Ca on Si's site in 4H-SiC (P63mc) (4H polytype, charge +1, spin 3/2, on the quasi-cubic site of Si, about Cs symmetry) was studied in HSE06 (remark: a state with opposed spins is lower; the ground state is unsure), where its N↑ − N↓ summed over all C atoms equals 2.71 electrons, its N↑ − N↓ summed over all Ca atoms equals 0.22 electrons and its N↑ − N↓ summed over all Si atoms equals 0.07 electrons.